[harmonic transition-state theory on rev-vdW-DF2] surface reaction CH₂N* → HCN* + H* on the Al-terminated γ-TiAl(110) surface (remark: this method missed its lab check on barriers): log10 of the forward rate constant in s⁻¹ at 200 °C = 7.8, log10 of the forward rate constant in s⁻¹ at 300 °C = 8.7, log10 of the forward rate constant in s⁻¹ at 400 °C = 9.3, log10 of the reverse rate coefficient in s⁻¹ per surface site at 300 °C, for unit coverages of the reacting species = 6.1
[ωB97M-V//ωB97X-D3(BJ)] gaseous MoHF3, name: trifluorohydridomolybdenum (remark: the singlet is spin-contaminated, so the true gap is probably about twice this): relative electronic energy of the singlet (triplet = 0) = 0.39 eV
[RPBE] grain-boundary Ge in bcc Mo, S3 (111)[11̄0] symmetric tilt boundary, one solute per 0.69 nm² of boundary area (remark: only its sign in r2SCAN was checked against measurements): ΔW_sep per solute atom (Rice-Wang), as-cleaved solute site, negative for embrittlement = -0.17 eV
[BEEF-vdW on rev-vdW-DF2 geometries] bare (100)-oriented copper surface, ordered monolayer of the thiol C11H24OS (R-SH → RS* + ½ H2, R = 11-hydroxyundecyl), 3.94 molecules per square nanometre, with 1 in the computational cell (remark: not checked against measurements): work function of the unfunctionalized surface = 4.77 eV
[r2SCAN+rVV10] amorphous-phase HfSiO₄, reaction Hf-O + NH3 → Hf-NH2 + H-O of one molecule with one Hf-O bond, at one 2.11 Å bond picked as typical, with the attacked Hf bonded to 6 O, and the leaving O to 1 Si and 2 Hf at angles of 92° and 135° to the bond, before the molecule comes (remark: a learned potential made the glass): net Bader charge of the hafnium atom under attack = 2.69 e, Bader charge on the leaving O atom = -1.49 e
[r2SCAN meta-GGA] self-trapped holes (a peroxide at charge +2) in amorphous In-Ga-Zn oxide (In:Ga:Zn = 2:1:1), on atoms within a few Å of an O site at the top of the valence band, originally bonded to Zn at 1.98 Å, In at 2.15 Å, In at 2.17 Å, In at 2.32 Å, Fermi level at the conduction band minimum, against the perfect film (remark: a learned potential made the glass; not checked against measurements, and a related check on crystals missed; one site in one model): ΔEf (charge +2) = 2.04 eV
[rev-vdW-DF2] single iridium atom substituted into the tungsten lattice 4.4 Å beneath the (110) face: height of the iridium atom over the uppermost atoms of the pristine surface = -4.43 Å, Ir displacement from the ideal lattice site = 0.01 Å, d_min(Ir–W) = 2.77 Å, q_Bader(Ir) = -1.14 e, max. host atom displacement = 0.05 Å
[transition-state theory on optB88-vdW//r2SCAN+rVV10] θ-TaN(0001), with a full layer of NH in the places of the next N, H2 adsorbed, 0.89 nm² cell, gas at 10 Pa (remark: not checked against measurements; its electronic state is in doubt): base-10 logarithm of the equilibrium fractional coverage of the intact adsorbate at 250 °C, without reactions = -7.7
[r2SCAN+rVV10] OSG (SiCOH) with one methyl group per Si atom (modeled as Si₂₂C₂₂O₃₃H₆₆), reaction Si-CH3 + HF → Si-F + CH4 of one molecule with one Si-CH3 bond, for one representative 1.84 Å Si–C bond, attacked Si coordinated by 3 O and 1 C, leaving C by 3 H and 1 Si, at 110°, 111° and 113° to the breaking bond (remark: this method missed its lab check on reaction energies; the glass is a bond-switching model): Gibbs free energy of reaction at 25 °C with the byproduct released to the gas phase and each gas at 1 bar = -1.53 eV, Gibbs free energy of reaction at 400 °C with the byproduct released to the gas phase and each gas at 1 bar = -1.49 eV, Gibbs free energy of reaction at 900 °C with the byproduct released to the gas phase and each gas at 1 bar = -1.40 eV
[RPBE//rev-vdW-DF2] Cp overlayer on the (111) face of iridium, periodic surface cell of 1.61 square nanometres (remark: not checked against measurements; at best metastable in rev-vdW-DF2; a forced packing, past saturation): E_f per adsorbate at 5.0 nm⁻² (average, referenced to CH₄(g) and H₂(g)) = 7.98 eV
[r2SCAN-D4//PBE0-D3(BJ)] gas-phase reaction P(NH2)3 → P(NH2)2 + NH2 (remark: not checked against measurements): BDE at 298 K = 322.4 kJ mol⁻¹
[LAK] LaRu₂As₂ (I4/mmm, tetragonal), at the r2SCAN equilibrium geometry: product of bulk resistivity and electron mean free path for current along a, with constant mean free path = 21.6 ×10⁻¹⁶ Ω m², c-axis ρ₀λ figure of merit in the constant-mean-free-path approximation = 9.35 ×10⁻¹⁶ Ω m², resistivity × mean free path (constant MFP, based on direction-averaged conductivity) = 15.0 ×10⁻¹⁶ Ω m²